Calculations on monoclinic CrCu$_8$W [P2/m] with DFT (r2SCAN) (remark: doubtful: the cell and its end members may not have kept one structure) yield a mixing enthalpy with respect to R$\bar{3}$m WCu$_4$ and R$\bar{3}$m CrCu$_4$ of -13.10 meV/atom.